Simulation summary

CsTcBr6 (C2/m) by r2SCAN+rVV10 => distance between the nearest technetium and bromine atoms 2.49 Å, distance between the nearest cesium and bromine atoms 3.69 Å